Computed values

Al₅Ti₂ (I4/mmm, no. 139), Al_{Ti} (q = 0), Ti-rich environment, 35 atoms per supercell by r2SCAN meta-GGA => formation enthalpy -0.29 eV
HfIr₂Sc, film with its surfaces parallel to the (100) planes, slab thickness ca. 9 Å, Miller indices {110} referred to the underlying cubic lattice by MS1 => computed electronic band gap 0.00 eV
hexagonal perovskite Ba₅O₁₅Ta₄, Hf_{Ta} (3-fold site), 1 out of 4 by r2SCAN+D3(BJ) => total magnetic moment per cell 1 μ_B, highest spin magnetic moment among all atomic sites 0.307 μ_B
NiPdSrZn(112̄0) surface (R3m, no. 160), t_film = 4.3 Å by HSE06 hybrid DFT => DOS within ~0.2 eV of EF 0.417 states/eV per atom